DFT results

Task: estimate the LDA result for CaCl₆MgTl₂ [No. 148] (remark: doubtful: it includes the strain energy of another functional's geometry).
Answer: formation energy from the elements -1.82 eV atom⁻¹

Q: What does HSE06 give for MgPt₂Ti [No. 123] (remark: doubtful: it includes the strain energy of another functional's geometry)?
A: The formation energy from the elements is -1.03 eV atom⁻¹.

Task: estimate the PBEsol result for SrMnSnSb [Cmcm].
Answer: formation energy from the elements -0.32 eV atom⁻¹

Task: estimate the PET-MAD-S 1.6 (machine-learned potential) result for HfPbSe₃ [No. 2].
Answer: formation energy from the elements -1.09 eV atom⁻¹